DFT results

Task: estimate the transition-state theory on RPBE with PBEsol's prefactor result for a lone V ad-atom on Rh(111) (remark: the same calculation in r2SCAN+rVV10 missed its lab check on barriers).
Answer: hopping rate per path in the easiest direction at 25 °C 1.9e+06 s⁻¹, hopping rate per path in the easiest direction at 100 °C 3.4e+07 s⁻¹, hopping rate per path in the easiest direction at 250 °C 9.5e+08 s⁻¹ and hopping rate per path in the easiest direction at 400 °C 6e+09 s⁻¹

Task: estimate the transition-state theory on PBEsol with r2SCAN+rVV10's prefactor result for a single Co adatom on Ti-substituted Al(111) (Ti in 1/4 of the top layer) (remark: not checked against measurements; the adatom is metastable, as it's lower once it enters or rearranges the surface; functionals disagree on its spin; the added element's arrangement is assumed).
Answer: hopping rate per path in the easiest direction at 25 °C 15 s⁻¹, hopping rate per path in the easiest direction at 100 °C 2600 s⁻¹, hopping rate per path in the easiest direction at 250 °C 940000 s⁻¹ and hopping rate per path in the easiest direction at 400 °C 2.4e+07 s⁻¹

Task: estimate the transition-state theory on rev-vdW-DF2 with r2SCAN+rVV10's prefactor result for an individual Pd atom on an uncovered TiC(100) substrate (remark: the same calculation in r2SCAN+rVV10 missed its lab check on barriers).
Answer: hopping rate per path in the easiest direction at 25 °C 4e+07 s⁻¹, hopping rate per path in the easiest direction at 100 °C 2.7e+08 s⁻¹, hopping rate per path in the easiest direction at 250 °C 2.4e+09 s⁻¹ and hopping rate per path in the easiest direction at 400 °C 7.9e+09 s⁻¹

Task: estimate the transition-state theory on RPBE with r2SCAN+rVV10's prefactor result for a single Al adatom on Cu(100) under 3% of biaxial tension (remark: not checked against measurements).
Answer: hopping rate per path in the easiest direction at 25 °C 8100 s⁻¹, hopping rate per path in the easiest direction at 100 °C 500000 s⁻¹, hopping rate per path in the easiest direction at 250 °C 5.5e+07 s⁻¹ and hopping rate per path in the easiest direction at 400 °C 7.5e+08 s⁻¹

Task: estimate the transition-state theory on r2SCAN+rVV10 result for a single Co adatom on Ru-substituted Ta(110) (Ru in 1/4 of the top layer) (remark: not checked against measurements; the added element's arrangement is assumed).
Answer: hopping rate per path in the easiest direction at 25 °C 0.38 s⁻¹, hopping rate per path in the easiest direction at 100 °C 150 s⁻¹, hopping rate per path in the easiest direction at 250 °C 150000 s⁻¹ and hopping rate per path in the easiest direction at 400 °C 6.5e+06 s⁻¹

Q: What does transition-state theory on rev-vdW-DF2 give for a lone Sn adatom on the bare (001) facet of tetragonal W2N (isotypic with β-Mo2N) (remark: the same calculation in r2SCAN+rVV10 missed its lab check on barriers; the surface is metastable, as it has a lower form)?
A: The hopping rate per path in the easiest direction at 25 °C is 2.5e-08 s⁻¹, the hopping rate per path in the easiest direction at 100 °C is 0.00027 s⁻¹, the hopping rate per path in the easiest direction at 250 °C is 11 s⁻¹ and the hopping rate per path in the easiest direction at 400 °C is 4000 s⁻¹.

Q: What does transition-state theory on r2SCAN+rVV10 give for a single Ag adatom on bare W-terminated WC(0001) (remark: this method missed its lab check on barriers)?
A: The hopping rate per path in the easiest direction at 25 °C is 2.6e+09 s⁻¹, the hopping rate per path in the easiest direction at 100 °C is 9.3e+09 s⁻¹ and the hopping rate per path in the easiest direction at 250 °C is 4e+10 s⁻¹.

Task: estimate the transition-state theory on PBEsol with r2SCAN+rVV10's prefactor result for a lone Ru atom adsorbed on Au(111) with both in-plane lattice constants expanded by 3% (remark: not checked against measurements; the adatom is metastable, as it's lower once it enters or rearranges the surface).
Answer: hopping rate per path in the easiest direction at 25 °C 2.4e+10 s⁻¹ and hopping rate per path in the easiest direction at 100 °C 6.3e+10 s⁻¹

Q: What does transition-state theory on r2SCAN+rVV10 with PBEsol's prefactor give for an individual Os atom on the (111) surface of Pd (remark: this method missed its lab check on barriers; functionals disagree on its spin; the slab's magnetism may be an artefact)?
A: The hopping rate per path in the easiest direction at 25 °C is 1.6e+10 s⁻¹ and the hopping rate per path in the easiest direction at 100 °C is 4.5e+10 s⁻¹.

Task: estimate the transition-state theory on PBEsol with r2SCAN+rVV10's prefactor result for a single Ag adatom on single-layer WSe2 with its in-plane lattice constant expanded by 1.5% in both directions (remark: the same calculation in r2SCAN+rVV10 missed its lab check on barriers; only a scale, as the barrier is under 3 kT).
Answer: hopping rate per path in the easiest direction at 100 °C 7.4e+10 s⁻¹, hopping rate per path in the easiest direction at 250 °C 1.5e+11 s⁻¹ and hopping rate per path in the easiest direction at 400 °C 2.2e+11 s⁻¹

Q: What does transition-state theory on PBEsol with r2SCAN+rVV10's prefactor give for an Ir adatom on C-covered Ir(111) (θ = 0.25 ML) (remark: not checked against measurements; the added element's arrangement is assumed)?
A: The hopping rate per path in the easiest direction at 25 °C is 1.6e-19 s⁻¹, the hopping rate per path in the easiest direction at 100 °C is 3.4e-13 s⁻¹, the hopping rate per path in the easiest direction at 250 °C is 5.6e-06 s⁻¹ and the hopping rate per path in the easiest direction at 400 °C is 0.056 s⁻¹.

Task: estimate the transition-state theory on RPBE with r2SCAN+rVV10's prefactor result for an individual Al atom on the (0001) surface of Re (remark: the same calculation in r2SCAN+rVV10 missed its lab check on barriers).
Answer: hopping rate per path in the easiest direction at 25 °C 9.9e+08 s⁻¹, hopping rate per path in the easiest direction at 100 °C 5.3e+09 s⁻¹, hopping rate per path in the easiest direction at 250 °C 3.6e+10 s⁻¹ and hopping rate per path in the easiest direction at 400 °C 1e+11 s⁻¹

Task: estimate the transition-state theory on RPBE with r2SCAN+rVV10's prefactor result for an individual Ti atom on an uncovered NiAl(110) substrate (remark: the same calculation in r2SCAN+rVV10 missed its lab check on barriers).
Answer: hopping rate per path in the easiest direction at 25 °C 3e+06 s⁻¹, hopping rate per path in the easiest direction at 100 °C 6e+07 s⁻¹, hopping rate per path in the easiest direction at 250 °C 1.8e+09 s⁻¹ and hopping rate per path in the easiest direction at 400 °C 1.2e+10 s⁻¹

Task: estimate the transition-state theory on r2SCAN+rVV10 result for an adsorbed Cl monomer on ML 1T-ZrS2 (remark: this method missed its lab check on barriers; the prefactor is assumed, and may be tenfold off).
Answer: hopping rate per path in the easiest direction at 25 °C 7.2e+08 s⁻¹, hopping rate per path in the easiest direction at 100 °C 5.5e+09 s⁻¹, hopping rate per path in the easiest direction at 250 °C 6.2e+10 s⁻¹ and hopping rate per path in the easiest direction at 400 °C 2.5e+11 s⁻¹

Task: estimate the transition-state theory on RPBE with PBEsol's prefactor result for a single Bi adatom on W(211) (remark: the same calculation in r2SCAN+rVV10 missed its lab check on barriers).
Answer: hopping rate per path in the easiest direction at 25 °C 1.5e+07 s⁻¹, hopping rate per path in the easiest direction at 100 °C 1.4e+08 s⁻¹, hopping rate per path in the easiest direction at 250 °C 1.8e+09 s⁻¹ and hopping rate per path in the easiest direction at 400 °C 7.6e+09 s⁻¹

Q: What does transition-state theory on PBEsol with r2SCAN+rVV10's prefactor give for an individual Zn atom on the (0001) surface of Mg (remark: the same calculation in r2SCAN+rVV10 missed its lab check on barriers; only a scale, as the barrier is under 3 kT)?
A: The hopping rate per path in the easiest direction at 25 °C is 4.1e+11 s⁻¹, the hopping rate per path in the easiest direction at 100 °C is 5.4e+11 s⁻¹, the hopping rate per path in the easiest direction at 250 °C is 7.4e+11 s⁻¹ and the hopping rate per path in the easiest direction at 400 °C is 8.8e+11 s⁻¹.

Task: estimate the transition-state theory on rev-vdW-DF2 with r2SCAN+rVV10's prefactor result for B₁/h-BN monolayer (single adatom) (remark: the same calculation in r2SCAN+rVV10 missed its lab check on barriers).
Answer: hopping rate per path in the easiest direction at 25 °C 1.9e+09 s⁻¹, hopping rate per path in the easiest direction at 100 °C 1.1e+10 s⁻¹, hopping rate per path in the easiest direction at 250 °C 8.9e+10 s⁻¹ and hopping rate per path in the easiest direction at 400 °C 2.8e+11 s⁻¹

Task: estimate the transition-state theory on RPBE with PBEsol's prefactor result for a single In adatom on Zr(0001) (remark: the same calculation in r2SCAN+rVV10 missed its lab check on barriers; the program warned about an electronic state; the slab's magnetism may be an artefact).
Answer: hopping rate per path in the easiest direction at 25 °C 5.8e+10 s⁻¹

Q: What does transition-state theory on r2SCAN+rVV10 give for a single Ir adatom on Ni(111) under 1.5% of biaxial compression (remark: not checked against measurements; the prefactor is assumed, and may be tenfold off; only a scale, as the barrier is under 3 kT)?
A: The hopping rate per path in the easiest direction at 25 °C is 8.9e+11 s⁻¹, the hopping rate per path in the easiest direction at 100 °C is 1.6e+12 s⁻¹, the hopping rate per path in the easiest direction at 250 °C is 3.6e+12 s⁻¹ and the hopping rate per path in the easiest direction at 400 °C is 5.9e+12 s⁻¹.

Task: estimate the transition-state theory on r2SCAN+rVV10 result for a single Mn adatom on monolayer 1T-SnS2 (remark: this method missed its lab check on barriers; may depend on the cell and k-mesh; the prefactor is assumed, and may be tenfold off).
Answer: hopping rate per path in the easiest direction at 25 °C 9.2e-07 s⁻¹, hopping rate per path in the easiest direction at 100 °C 0.0070 s⁻¹, hopping rate per path in the easiest direction at 250 °C 200 s⁻¹ and hopping rate per path in the easiest direction at 400 °C 64000 s⁻¹

Q: What does transition-state theory on rev-vdW-DF2 with r2SCAN+rVV10's prefactor give for a lone manganese adatom on monolayer MoTe2 (remark: the same calculation in r2SCAN+rVV10 missed its lab check on barriers; a closer site of lower spin may have been missed)?
A: The hopping rate per path in the easiest direction at 25 °C is 3e+09 s⁻¹, the hopping rate per path in the easiest direction at 100 °C is 1.3e+10 s⁻¹, the hopping rate per path in the easiest direction at 250 °C is 7e+10 s⁻¹ and the hopping rate per path in the easiest direction at 400 °C is 1.8e+11 s⁻¹.

Task: estimate the transition-state theory on rev-vdW-DF2 with r2SCAN+rVV10's prefactor result for a single Ni adatom on single-layer WS2 with its in-plane lattice constant expanded by 3% in both directions (remark: the same calculation in r2SCAN+rVV10 missed its lab check on barriers).
Answer: hopping rate per path in the easiest direction at 25 °C 0.13 s⁻¹, hopping rate per path in the easiest direction at 100 °C 70 s⁻¹, hopping rate per path in the easiest direction at 250 °C 90000 s⁻¹ and hopping rate per path in the easiest direction at 400 °C 4.7e+06 s⁻¹

Q: What does transition-state theory on PBEsol with r2SCAN+rVV10's prefactor give for an individual Sb atom on the (100) surface of Pt (remark: the same calculation in r2SCAN+rVV10 missed its lab check on barriers)?
A: The hopping rate per path in the easiest direction at 25 °C is 6.4e-09 s⁻¹, the hopping rate per path in the easiest direction at 100 °C is 8.9e-05 s⁻¹, the hopping rate per path in the easiest direction at 250 °C is 4.7 s⁻¹ and the hopping rate per path in the easiest direction at 400 °C is 1900 s⁻¹.

Q: What does transition-state theory on rev-vdW-DF2 with r2SCAN+rVV10's prefactor give for an isolated Cr atom on F–Si(111) with one F bonded to every outermost Si atom (remark: the same calculation in r2SCAN+rVV10 missed its lab check on barriers; an idealized termination; only a scale, as the barrier is under 3 kT)?
A: The hopping rate per path in the easiest direction at 400 °C is 3e+11 s⁻¹.

Task: estimate the transition-state theory on RPBE with rev-vdW-DF2's prefactor result for a single V adatom on bare β-Mo2N(001) (remark: the same calculation in r2SCAN+rVV10 missed its lab check on barriers).
Answer: hopping rate per path in the easiest direction at 25 °C 760 s⁻¹, hopping rate per path in the easiest direction at 100 °C 68000 s⁻¹, hopping rate per path in the easiest direction at 250 °C 1.1e+07 s⁻¹ and hopping rate per path in the easiest direction at 400 °C 2e+08 s⁻¹

Task: estimate the transition-state theory on PBEsol with r2SCAN+rVV10's prefactor result for a single Ni atom adsorbed on Ru(0001) at a biaxial strain of −1.5% (remark: not checked against measurements).
Answer: hopping rate per path in the easiest direction at 25 °C 4.1e+08 s⁻¹, hopping rate per path in the easiest direction at 100 °C 2.5e+09 s⁻¹, hopping rate per path in the easiest direction at 250 °C 2e+10 s⁻¹ and hopping rate per path in the easiest direction at 400 °C 6.3e+10 s⁻¹

Q: What does transition-state theory on RPBE give for a single Al atom adsorbed on Co(0001) at a biaxial strain of −1.5% (remark: not checked against measurements; only a scale, as the barrier is under 3 kT)?
A: The hopping rate per path in the easiest direction at 25 °C is 4.8e+11 s⁻¹, the hopping rate per path in the easiest direction at 100 °C is 6.4e+11 s⁻¹, the hopping rate per path in the easiest direction at 250 °C is 9e+11 s⁻¹ and the hopping rate per path in the easiest direction at 400 °C is 1.1e+12 s⁻¹.

Q: What does transition-state theory on RPBE with r2SCAN+rVV10's prefactor give for one Ag adatom on pseudomorphic 2 ML Ag/Mo(110) (remark: not checked against measurements; the search for paths was incomplete; a lower route may have been missed; probably depends on the cell's size; the added element's arrangement is assumed; only a scale, as the barrier is under 3 kT)?
A: The hopping rate per path in the easiest direction at 400 °C is 1.3e+11 s⁻¹.

Task: estimate the transition-state theory on HSE06//r2SCAN+rVV10 with r2SCAN+rVV10's prefactor result for a single Ag adatom on bare monoclinic HfO2(-111) (remark: the same calculation in r2SCAN+rVV10 missed its lab check on barriers).
Answer: hopping rate per path in the easiest direction at 25 °C 2.2e+09 s⁻¹, hopping rate per path in the easiest direction at 100 °C 9e+09 s⁻¹, hopping rate per path in the easiest direction at 250 °C 4.4e+10 s⁻¹ and hopping rate per path in the easiest direction at 400 °C 1.1e+11 s⁻¹

Task: estimate the transition-state theory on RPBE with PBEsol's prefactor result for a single Ni atom adsorbed on Ti(0001) at a biaxial strain of −1.5% (remark: not checked against measurements).
Answer: hopping rate per path in the easiest direction at 25 °C 6.4e+09 s⁻¹, hopping rate per path in the easiest direction at 100 °C 2.2e+10 s⁻¹ and hopping rate per path in the easiest direction at 250 °C 8.9e+10 s⁻¹

Q: What does transition-state theory on PBEsol with r2SCAN+rVV10's prefactor give for an adsorbed Ga monomer on ML 1T-HfS2 (remark: the same calculation in r2SCAN+rVV10 missed its lab check on barriers; only a scale, as the barrier is under 3 kT)?
A: The hopping rate per path in the easiest direction at 400 °C is 8.7e+10 s⁻¹.

Task: estimate the transition-state theory on r2SCAN+rVV10 result for a single Ge adatom on bare α-quartz SiO2(0001), closed by siloxane bridges (remark: this method missed its lab check on barriers; the search for paths was incomplete; a saddle lies slightly off the traced path).
Answer: hopping rate per path in the easiest direction at 25 °C 2.5e+09 s⁻¹, hopping rate per path in the easiest direction at 100 °C 1e+10 s⁻¹, hopping rate per path in the easiest direction at 250 °C 5e+10 s⁻¹ and hopping rate per path in the easiest direction at 400 °C 1.2e+11 s⁻¹